First-principles data

Compound  Space group  System  Functional  Density of states within about 0.4 eV of the Fermi level [states/eV per atom]
Mo2CuAl9  P312  neutral Cu-on-Mo antisite (next to 12 Al), 36-atom cell  PBEsol  0.408